Calculated properties

Task: estimate the r2SCAN molecular dynamics result for the recoil ejection of AlBr from the surface of initially clean Al(110) with 6.7 Br atoms added per nm² (single trajectory, E_recoil = 3.651 eV, whole-group kick of AlBr (shared ligands counted) outward along the normal, 7 Al-Al + 1 Al-Br + 1 Br-Al anchoring bonds, Al depth 2.24 Å below the highest atom, 0.90 nm² cell at 0 K).
Answer: normal component of the AlBr kinetic energy after 195.98 fs 0.80 eV, normal component of the AlBr kinetic energy after 246.62 fs 0.46 eV and normal component of the AlBr kinetic energy after 305.06 fs 0.33 eV